Calculated properties

LiCuAl2Si (R3m), spin-unpolarized by r²SCAN => density 2.65 g/cm³, cohesive energy 3.27 eV/atom, states at Fermi level 0.28 per eV per atom